{"compound": "InGaZnO4 (amorphous, low density, 5.24 g/cm³)", "system": "O atom (bonded to 2 In and 2 Ga at 1.86 to 2.42 Å), pristine structure from quench run 2", "method": "HSE06 on r²SCAN geometries", "remark": "such values missed their lab check; a learned potential made the glass; the sign means little, as η is near 1", "quadrupole coupling C_Q of ¹⁷O [MHz]": 2.75}